Simulation summary

r2SCAN run on ThIrSi (I41md) finished: computed band gap = 0.00 eV; vs lab value: band gap 0 eV (tetragonal, a metal, no gap)